Computed values

Formula	Space group	Case	Functional	Remark	Result
diamond cubic elemental silicon	Fd-3m	substitutional germanium complexed with substitutional selenium (GeSi–SeSi), charge +2, atom: Se with 3 Si at 2.49 Å and 1 Ge at 2.62 Å, part of the defect	PBEsol ΔSCF on r2SCAN geometries	such values missed their lab check, which had only other elements; one k-point can split like atoms by about 0.3 eV; less sure, as charge may have moved towards the hole	Se 3d BE shift referenced to the selenium-on-silicon defect with charge 0 1.11 eV
2H-tungsten(IV) selenide	-	titanium incorporated on the tungsten sublattice (TiW), 2H polytype, at the measured lattice, charge -2, atom: Se with 1 Ti at 2.52 Å and 2 W at 2.53 Å, 2.5 Å from the defect	HSE06 ΔSCF on r2SCAN geometries	such values missed their lab check, which had only other elements	Se 3d core-level shift relative to the perfect crystal -1.27 eV